Calculated properties

[r2SCAN] N3≡Ga• dangling bond near the SiO₂/GaN polar-face interfaces, 0.7 Å into the GaN from interface 1, the Ga face, (0001), of GaN against SiO2, total charge 0, reaction: among the atoms of Ga-H + HF, a step that breaks Ga-H and F-H and forms Ga-F, Ga-H and H-H (remark: one path at one site in one model; an end point may not be fully relaxed; the path dips below its start; not checked against measurements): E(initial) w.r.t. isolated passivated site (q = 0) + gas-phase HF = -0.77 eV